{"compound": "Ag2Hf2NbPO10", "space_group": "C2", "method": "DFT-PBEsol", "remark": "doubtful: the cell and its end members may not have kept one structure", "mixing energy relative to AgHfPO5 and AgHfNbO5 in the C2/c structure [meV per atom]": 10.03}